DFT results

| crystal | case | method | IAO partial charge of Pb [e] | mean IAO partial charge per coordinated ammonia molecule [e] | net atomic charge of the most positive H from IAO population analysis [e] |
|---|---|---|---|---|---|
| aqueous species Pb(NH₃)₆²⁺ | distorted pentagonal pyramidal, singlet | ωB97M-V/SMD//B3LYP-D4 with no outer waters | 1.11 | 0.15 | 0.334 |